AuY₃ [Pnma] was studied in r2SCAN, where its log moment slope with log volume equals 2.03 and its hydrostatic bulk modulus equals 51.2 GPa.